Calculated properties

Task: estimate the r2SCAN+D3(BJ)-ATM result for Br substituting for O (3-fold site) in HfO2 [Pca21] (1 in 16).
Answer: total magnetization of the cell 1 Bohr magnetons and largest atomic spin magnetic moment 0.190 Bohr magnetons

Task: estimate the SCAN+rVV10 result for a Bi-on-S substitution (site 1 of 2) in SrCa$_5$S$_6$ (strontium calcium sulfide) [#12] (1 of 18 replaced).
Answer: total magnetization of the cell 1 Bohr magnetons

Q: What does DFT (PBEsol) give for a Mg-on-Pt substitution in LT-TiPtGe (1 of 8 replaced)?
A: The total magnetization of the cell is 2 Bohr magnetons and the largest atomic spin magnetic moment is 0.370 Bohr magnetons.

Task: estimate the DFT (PBEsol) result for N substituting for O in CaLa2O4 [Fd-3m] (1 in 32).
Answer: total magnetization of the cell 1 Bohr magnetons and largest atomic spin magnetic moment 0.701 Bohr magnetons